{"formula": "NaLi4Mg4Zn5BeAl5Te20(111)", "sg": "I-4, #82", "xc": "r2SCAN meta-GGA", "E_surf [J/m²]": 0.44}
{"formula": "magnesium aluminate spinel(100)", "case": "alternative termination", "experiment": "MgAl2O4 (spinel, Fd-3m): mean surface energy = 1.8 J/m² (surface enthalpy, derived indirectly, oxide melt solution calorimetry)", "xc": "r2SCAN+rVV10", "remark": "may be polar", "E_surf [J/m²]": 2.65}
{"formula": "Lu7AgGe4O20(010)", "sg": "P1, #1", "xc": "r2SCAN meta-GGA", "E_surf [J/m²]": 1.04}
{"formula": "K3Gd3O5NH(310)", "sg": "Cmc2_1, #36", "xc": "r2SCAN meta-GGA", "E_surf [J/m²]": 0.73}